Calculated properties

When an In atom (bonded to 5 O; to 6 O without the defect; 2.70 Å from the defect) at an O vacancy (charge +2; the missing O was bonded to 2 In and 1 Ga; nearest metals In at 2.3 Å, Ga at 2.4 Å, In at 2.4 Å, In at 2.7 Å and Ga at 3.5 Å) in a-InGaZnO (In:Ga:Zn = 2:1:1) is calculated with r2SCAN (remark: such values missed their lab check, which had only other elements; a learned potential made the glass; includes a lasting rearrangement of the glass), the quadrupole coupling C_Q of ¹¹⁵In is 195 MHz and the field-gradient asymmetry η is 0.77.
We ran transition-state theory with Eckart tunneling on PBE0-D3(BJ)//ωB97X-D3(BJ) on the gas-phase abstraction reaction of H atoms with SiH$_{3}$N(CH$_{3}$)$_{2}$ to give SiH$_{3}$N(CH$_{2}$)(CH$_{3}$) and H$_{2}$ and found that its log10 of the rate constant in cm³ molecule⁻¹ s⁻¹ (100 °C, high-pressure limit) is -11.0, its log10 of the rate constant in cm³ molecule⁻¹ s⁻¹ (200 °C, high-pressure limit) is -10.9, its log10 of the rate constant in cm³ molecule⁻¹ s⁻¹ (300 °C, high-pressure limit) is -10.8 and its log10 of the rate constant in cm³ molecule⁻¹ s⁻¹ (400 °C, high-pressure limit) is -10.7.
When the gas-phase reaction LaCp3(CO) → LaCp3 + CO is calculated with ωB97M-V//PBE0-D3(BJ) (remark: not checked against measurements), the bond dissociation enthalpy at 298 K is 36.7 kJ/mol, the Gibbs energy of reaction at 298 K and 1 bar is -4 kJ/mol, the Gibbs energy of reaction at 500 K and 1 bar is -32 kJ/mol and the Gibbs energy of reaction at 700 K and 1 bar is -60 kJ/mol.
We ran one-shot HSE06 on r2SCAN+rVV10 orbitals and geometries on a free-standing (011) slab of monoclinic (P21/c) ZrO$_{2}$ with 8 cation layers (with 4 H2O taken up on each face per 38 Å² cell) (remark: not checked against measurements) and found that its energy relative to the bulk monoclinic (P21/c) phase and free H2O at 0 K is -112.3 meV per cation.
When Te on C's site in 3C-SiC (F-43m) (charge +2, no free-carrier scattering) is calculated with PBEsol (partly with r2SCAN force constants) + T-matrix and Boltzmann transport (remark: the same calculation in r2SCAN missed its lab check on dopants that give free carriers; the defect's scattering is probably a little low; may not be converged in the phonon mesh; rough, as it's largely extrapolated to long waves), the lattice thermal conductivity at 300 K (1e21 defects/cm³) is 49.7 W/(m K).
We ran LAK on r2SCAN geometries on an In atom (bonded to 5 O; to 6 O without the defect; 2.26 Å from the defect) at an O vacancy holding one H (charge -1; as H on metal; the missing O was bonded to 2 In and 1 Ga; nearest metals In at 2.0 Å, In at 2.3 Å, Ga at 2.4 Å, Ga at 3.0 Å and Zn at 3.5 Å) in a-InGaZnO (In:Ga:Zn = 3:1:2) (remark: such values missed their lab check, which had only other elements; a learned potential made the glass; metals trap two of the electrons, and in HSE06 such forms are almost never as stable as charge +1) and found that its quadrupole coupling C_Q of ¹¹⁵In is 316 MHz.
When wurtzite Al$_{0.75}$Sc$_{0.25}$N doped with 8.33% B on the cation sites ((0001) film at -3% biaxial strain, one quasi-random Al32Sc12B4N48 cell, single domain) is calculated with LDA (remark: not checked against measurements), the piezoelectric constant e33 is 1.75 C/m², the piezoelectric constant e31 is -0.62 C/m², the piezoelectric constant e15 is -0.53 C/m² and the piezoelectric constant e31,f of a clamped film is -1.37 C/m².
We ran ωB97M-V//r2SCAN+rVV10 on Hf(NMe2)4 adsorbed on β-Si3N4(0001) with 6.0 NH2 and 6.0 NH per nm² (coverage 0.67 per nm², intact) (remark: not checked against measurements) and found that its adsorption energy (negative if bound) is -0.96 eV.
We ran r2SCAN on an O atom (bonded to 2 In, 1 Ga and 1 Zn; 3.34 Å from the defect) at interstitial H (charge -1; as a hydroxyl; nearest metals In at 2.6 Å, Ga at 2.6 Å, Ga at 3.1 Å, In at 3.3 Å and Ga at 3.4 Å) in InGaZnO$_{4}$ (amorphous, low density, 5.53 g/cm³) (remark: such values missed their lab check; a learned potential made the glass; metals trap two of the electrons, and in HSE06 such forms are almost never as stable as charge +1; the sign means little, as η is near 1) and found that its quadrupole coupling C_Q of ¹⁷O is -2.63 MHz and its field-gradient asymmetry η is 0.97.
When manganese-doped HfO$_{2}$ in the polar Pca2_1 phase, Mn on 3.12% of cation sites with compensating V_O on 1.56% of O sites (stress-free, one quasi-random Hf31MnO63 cell, single domain, axis 1 the long one and 3 along the polarization as counted from fluorite) is calculated with r2SCAN (remark: not checked against measurements), the piezoelectric constant d33 is -1.3 pm/V, the piezoelectric constant d31 is -3.4 pm/V, the piezoelectric constant d32 is -1.9 pm/V, the piezoelectric constant d15 is -3.2 pm/V, the piezoelectric constant d24 is 6.6 pm/V and the piezoelectric constant d33,f of a clamped film (along c) is -2.87 pm/V.
We ran HSE06 on complex of one indium vacancy and 3 hydrogen atoms near the a-Al$_{2}$O$_{3}$/a-In$_{3}$GaZn$_{2}$O$_{8}$ interface (2.3 Å into the amorphous In3GaZn2O8 from interface 1) (remark: one site in one model; this method missed its lab check) and found that its transition level above valence band of amorphous In3GaZn2O8 (+2/0) is 1.17 eV.
When a Si atom (bonded to 3 N at 1.81 to 1.83 Å and 1 Si at 2.44 Å; 1.8 Å from the defect's centre; 1.2 Å into the amorphous Si3N4 from the interface at the N face (000-1) of Al0.25Ga0.75N) at an N vacancy (charge -1; 1.8 Å into the amorphous Si3N4 from the interface at the N face (000-1) of Al0.25Ga0.75N) in a stack of Si3N4 on the polar faces of Al0.25Ga0.75N is calculated with HSE06 ΔSCF (remark: atoms' shifts narrowly missed their lab check; one small model of the interface; the frozen core made Si's shifts 12% too large in test molecules), the core-level Si 2p binding-energy shift (relative to the mean line inside the amorphous Si3N4 without the defect) is -0.87 eV.
When gaseous IrMe(CO) (name: carbonyl(methyl)iridium) is calculated with binary-encounter-Bethe (BEB) theory on Hartree-Fock orbitals with an ωB97M-V threshold (remark: not checked against measurements; Hartree-Fock's electronic state may differ from DFT's), the total electron-impact ionization cross section at 50 eV is 11.8 Å², the total electron-impact ionization cross section at 70 eV is 12.4 Å², the total electron-impact ionization cross section at 100 eV is 12.2 Å², the total electron-impact ionization cross section at 200 eV is 9.87 Å², the total electron-impact ionization cross section at 500 eV is 5.92 Å² and the total electron-impact ionization cross section at 1000 eV is 3.62 Å².
We ran r2SCAN+rVV10 on a parallel-plate capacitor of wurtzite-type AlN(0001) with both Al(111) plates grounded (10 cation planes thick, fcc Al strained to fit the film, abrupt single-domain model, at the interface that the polarization points toward) (remark: not checked against measurements; an electrode reconstructed) and found that its distance from the film's outermost cations to the electrode's first plane is 2.59 Å, its buckling of the electrode's first plane is 0.16 Å, its Bader charge of the nearer half of the electrode is -3.35 e/nm², its mean Bader charge of the film's outermost N is -2.41 e and its greatest height of the film's N beyond its outermost cations is -0.59 Å.
We ran r2SCAN+rVV10 on the removal of one surface atom as H2O(g) on bare HfO$_{2}$(001) (monoclinic, rearranged, 17.1 HF adsorbed per nm²) (1.05 nm² cell) (remark: not checked against measurements; a rebuilt layer, which a real surface needn't reach; an upper bound) and found that its removal energy (at the easiest site found, with any ligands taken from the surface) is 0.82 eV.
When P at the coincidence interface of Mo(110) with bcc Ta(110) (one solute atom per 0.63 nm², matched at 9:8 surface cells, rotated by 19.5°, Ta strained by 1.1% and 1.1%) is calculated with PBEsol (remark: not checked against measurements; an idealized interface, with no sites tried inside the Ta; an atom of the conductor has entered the other material), the segregation energy from a substitutional site in bulk Mo (negative if bound) (most stable site) is -1.71 eV.
We ran PBEsol on polar orthorhombic (Pca21) Hf$_{0.5}$Zr$_{0.5}$O$_{2}$ with Al on 6.25% of the cation sites and W on 3.12% of the cation sites (stress-free, one quasi-random Zr15Hf14Al2WO64 cell, single domain, axis 1 the long one and 3 along the polarization as counted from fluorite) (remark: not checked against measurements) and found that its piezoelectric constant d33,f of a clamped film (along c) is -4.88 pm/V.
We ran r2SCAN+rVV10 on a Ga atom (bonded to 3 N, and to O of the surface) of intact adsorbed Ga(NMe2)3 on α-cristobalite SiO2(101) with 4.9 single silanols per nm² (coverage 0.61 per nm²) (remark: at best metastable, as a reacted form is lower) and found that its shortest bond length Ga-N is 1.88 Å, its longest bond length Ga-N is 1.90 Å, its bond length Ga-O (to the surface) is 2.08 Å and its height above the adsorbate-free surface's top heavy atom is 1.8 Å.
We ran r2SCAN on PBEsol geometries on Pt on Ir's site at the 1/2⟨110⟩ 60° dislocation in iridium (Fm$\bar{3}$m, no. 225) (Burgers vector 1/2⟨110⟩, line along ⟨110⟩, glide plane (111), one defect per 8.1 Å of line) (remark: this method missed its lab check in other metals) and found that its binding energy to the dislocation (positive if they attract) is 0.33 eV.
We ran r2SCAN+rVV10 on Ca-doped m-ZrO$_{2}$ (P21/c), 3.12 cat% Ca, with 1.56% compensating O vacancies (clamped to the polar phase's (111) plane at +1% biaxial strain, in its own lowest orientation, one quasi-random Zr31CaO63 cell) and found that its mean Bader charge of Ca is 1.57 e, its mean Bader charge of Zr is 2.67 e and its mean Bader charge of O is -1.34 e.
When water-induced Si–Si bond scission in the SiF$_{3}$-Si(SiH$_{3}$)$_{3}$ cluster model of silicon in aqueous solution (3 further explicit waters, in pure water, associative path) is calculated with PBE0-D3(BJ)/SMD//B3LYP-D4 (remark: this method missed its lab check; the change with temperature is unreliable), the log10 of the Eyring rate per bond in s⁻¹ (80 °C, in pure water) is 1.2 and the log10 of the Eyring rate per bond in s⁻¹ (160 °C, in pure water) is 1.7.
We ran r2SCAN+rVV10 on the reaction Si-H + HF → Si-F + H2 of one molecule with one Si-H bond in hydrogenated amorphous silicon, with 10% H (modelled as H12Si108) (at one 1.5 Å bond picked as typical, with the attacked Si bonded to H at 1.50, Si at 2.30, Si at 2.30 and Si at 2.36 Å, and the leaving H to 1 Si) (remark: this method missed its lab check on reaction energies; a learned potential made the glass; some cells of the glass have a lower form) and found that its free energy of reaction (each gas at 1 bar, with the by-product removed to the gas, 25 °C) is -1.03 eV, its free energy of reaction (each gas at 1 bar, with the by-product removed to the gas, 400 °C) is -0.96 eV and its free energy of reaction (each gas at 1 bar, with the by-product removed to the gas, 900 °C) is -0.89 eV.
When Pbcn-Hf$_{0.5}$Zr$_{0.5}$O$_{2}$ containing 6.25 at.% Ga (cation basis) and 3.12 at.% F (anion basis) (stress-free, one quasi-random Hf15Zr15Ga2O62F2 cell) is calculated with PBEsol (remark: not checked against measurements), the shortest edge of the pseudocubic cell is 4.931 Å, the middle edge of the pseudocubic cell is 5.181 Å and the longest edge of the pseudocubic cell is 5.677 Å.
We ran r2SCAN on an O atom (bonded to 3 In; 2.94 Å from the defect) at an O vacancy (charge 0; the missing O was bonded to 2 In and 1 Ga; nearest metals Ga at 1.7 Å, In at 1.9 Å, In at 2.0 Å, Ga at 3.7 Å and In at 3.7 Å) in amorphous indium gallium oxide with an atomic In:Ga ratio of 1:1 (remark: such values missed their lab check; a learned potential made the glass; the structure isn't a minimum in HSE06) and found that its quadrupole coupling C_Q of ¹⁷O is 4.30 MHz and its field-gradient asymmetry η is 0.33.